Calculations on HfNb3Sn2 (Amm2, No. 38) with r2SCAN meta-GGA (remark: without LO-TO splitting) yield a top zone-centre optical mode of 210 1/cm.